DFT results

formula & space group & case & theory & remark & result \\
\hline
tetragonal Zn$_{2}$SnSiAs$_{4}$ & I-42m & +0.8% equibiaxial strain in (001) & PBEsol & without LO-TO splitting & highest phonon wavenumber at q = 0 (without LO–TO splitting) 395 cm-1 \\
rhombohedral HgCd$_{3}$STe$_{3}$ & R3m & - & LDA & - & ΔH$_{f}$ -0.3 eV/atom \\
Cs2SiAs2 & Ibam & - & PET-OMAD-S+D3(BJ) (machine-learned potential) & - & ΔH$_{f}$ -0.5 eV/atom \\
monoclinic Hg$_{3}$SSe$_{2}$ & Cc & - & optB86b-vdW & doubtful: it includes the strain energy of another functional's geometry & ΔH$_{f}$ -0.1 eV/atom \\
tetragonal CuIn$_{3}$P$_{2}$Te$_{2}$ & P-4m2 & - & HISS & - & calculated min. direct gap 1.240 eV; hole effective mass (harmonic mean over directions) 0.226 m₀ \\
orthorhombic ordered YSi$_{0.5}$Ge$_{0.5}$ & Amm2 & - & PET-OMat-S (machine-learned potential) & - & V/N 22 Å3/atom \\
trigonal CaMn$_{2}$P$_{2}$ & P-3m1 & uniaxially strained by -1.5% along [0001] & SevenNet-l3i5 (machine-learned potential) & - & minimum optical phonon frequency ω$_{min}$ at the Γ point (imaginary modes negative) 132.7 cm-1 \\
tetragonal lithium selenogallate & P-4m2 & - & PBEsol & - & minimum optical phonon frequency ω$_{min}$ at the Γ point (imaginary modes negative) 72.68 cm-1 \\
cubic AgCoZnGa & F-43m & at the lattice parameters of IrCoZnGa & AM05 & - & N(E) within ~0.2 eV of E$_{F}$ 0.596 states/eV per atom; average v$_{F}$ 5.133 10⁵ m/s; spin polarization around the Fermi energy -15.62 %; max. atomic spin moment m$_{s}$ 0.347 Bohr magnetons \\
orthorhombic ordered ScP$_{0.25}$As$_{0.75}$ & Cmmm & uniaxially strained by -1.5% along [010] & r²SCAN & - & minimum optical phonon frequency ω$_{min}$ at the Γ point (imaginary modes negative) 121.1 cm-1 \\
hexagonal Hf$_{3}$Ru$_{3}$BP$_{2}$ & P-62m & - & r²SCAN & - & ΔH$_{f}$ -1.1 eV/atom \\
monoclinic In$_{2}$Ga$_{2}$PSbAs$_{2}$ & Pm & - & PBEsol & without LO-TO splitting & highest phonon wavenumber at q = 0 (without LO–TO splitting) 311 cm-1 \\
InB4NAs4 & R3m & - & B1WC & - & calculated min. direct gap 1.066 eV \\
cubic MgAg$_{4}$Sn & F-43m & at the lattice parameters of MgCu$_{4}$Sn & HSE06 & - & calculated band gap 0.0 eV \\
orthorhombic BaCaBi$_{2}$O$_{4}$I$_{2}$ & Amm2 & - & HSE06 & - & ΔH$_{f}$ -1.9 eV/atom \\
W3MoS3Se5 & P3m1 & - & HSE06+D3(BJ) & - & calculated band gap 1.1 eV \\